DFT results

Compound; Case; Method; Remark; Electron barrier shift ΔΦe at the upper interface (nonstoichiometric minus stoichiometric) [eV]
short-circuited RuO2(100)/Hf0.5Zr0.5O2(001)/RuO2(100) capacitor with a polar Pca2_1 film and O-terminated electrodes; 8 cation planes thick, ordered alloy, rutile RuO2 strained to fit the film, abrupt single-domain model, polarization counted from cubic fluorite, with 1/2 H added for each outermost cation at its top interface, polarized toward the top interface; r2SCAN+rVV10; "not checked against measurements; an electrode reconstructed; sensitive to spin; sensitive to spin in the reference capacitor; the reference film became distorted at an interface"; 0.10
a shorted capacitor of polar (Pca21) ZrO2 (001) between Mo(110) electrodes; 8 cation planes thick, bcc Mo strained to fit the film, abrupt single-domain model, polarization counted from cubic fluorite, with 1/2 O added for each outermost cation at its top interface, polarized toward the top interface; RPBE on r2SCAN+rVV10 geometries; not checked against measurements; -0.01
capacitor at V = 0 (film: wurtzite Al0.67Sc0.33N (0001), both electrodes: TiN (111) with Ti termination); 8 cation planes thick, ordered alloy with zigzag chains of the rarer cation, rock-salt TiN strained to fit the film, single domain, with Ga in place of all the outermost cations at its top interface, polarized away from the top interface; LDA on r2SCAN+rVV10 geometries; "not checked against measurements; the electrode is strained by up to 5.6%; an interface reacted; carriers spilled into the film in r2SCAN+rVV10, so barriers and fields reflect a pinned band edge, not the interface"; -1.29
polar Pca2_1 Hf0.5Zr0.5O2(111) slab between the (0001) faces of two ruthenium electrodes shorted together; 6 cation planes thick, ordered alloy, hcp Ru strained to fit the film, abrupt single-domain model, polarization counted from cubic fluorite, with V in place of all the outermost cations and 1/2 O added for each outermost cation at its top interface, polarized toward the top interface; PBEsol on r2SCAN+rVV10 geometries; "not checked against measurements; sensitive to spin; the film became distorted at an interface"; 0.58